| Crystal | Case | Functional | Remark | Effective two-electron correlation energy (U_eff) [eV] |
|---|---|---|---|---|
| N_O in amorphous In-Ga-Zn-O (In:Ga:Zn = 3:1:2) | on a threefold-coordinated O site with In neighbors at 2.03, 2.05 and 2.08 Å in the pristine host | DD-PBE0 | a learned potential made the glass; not checked against measurements, and a related check on crystals missed; a single hole may be bound too weakly; one site in one model | 1.55 |